With r2SCAN+rVV10, we obtain for a free-standing (201) film of 12 cation layers cut from antipolar orthorhombic (Pbca) Hf0.5Zr0.5O2 (indexed on a 10.0 × 5.2 × 5.1 Å cell, Hf and Zr in alternate planes, bare) (remark: not checked against measurements) a vertical distance from cation layer 1 to cation layer 2, counted from the surface and averaged over the upper and lower faces of 1.680 Å, a vertical distance from cation layer 2 to cation layer 3, counted from the surface and averaged over the upper and lower faces of 1.781 Å, a vertical distance from cation layer 3 to cation layer 4, counted from the surface and averaged over the upper and lower faces of 1.787 Å, a vertical distance from cation layer 4 to cation layer 5, counted from the surface and averaged over the upper and lower faces of 1.777 Å, a vertical distance from cation layer 5 to cation layer 6, counted from the surface and averaged over the upper and lower faces of 1.771 Å and a vertical distance from cation layer 6 to cation layer 7, counted from the surface and averaged over the upper and lower faces of 1.789 Å.